First-principles data

GeS [P21/m]; r2SCAN+rVV10; a 4.479 Å; b-axis length 3.634 Å; cell length c 5.636 Å; volumetric mass density 4.055 g/cm^3; average nearest-neighbor distance 2.404 Å; ∠(a, c) of the conventional cell 110.8 °; vs experiment: GeS (amorphous): density 3.31 g/cm³ (freshly precipitated powder)